DFT results

r2SCAN+rVV10 predicts that Ba₃S₂Se [C2/c, monoclinic] has an average Bader charge of Ba of 1.45 e, an average Bader charge of Se of -1.43 e and an average Bader charge of S of -1.47 e.